Within DFT-HSE06, the germanium–fluorine complex (Ge_In–Fᵢ) in bixbyite In₂O₃ (charge +1, spin 1/2, on the In site with 6 O at a mean 2.18 Å, about C1 symmetry, nucleus: In with 6 O at 2.12 to 2.31 Å, 4.45 Å from the atom with the most spin) (remark: a lower, rearranged state exists; the isotropic part lacks core polarization) is found to have an isotropic ¹¹⁵In hyperfine coupling a of -37.3 MHz and an axial ¹¹⁵In hyperfine coupling b (A∥ = a + 2b) of 3.26 MHz. The fluorine–fluorine complex (Fᵢ–Fᵢ) in InGaZnO₄ (space group P2/m) (Ga and Zn ordered in rows, charge -1, spin 1/2, about Cs symmetry, nucleus: In with 6 O at 2.14 to 2.24 Å, 3.12 Å from the atom with the most spin) was studied in DFT-HSE06 (remark: this charge is never the stable one; the isotropic part lacks core polarization), where its isotropic ¹¹⁵In hyperfine coupling a equals -17.4 MHz and its axial ¹¹⁵In hyperfine coupling b (A∥ = a + 2b) equals -0.62 MHz.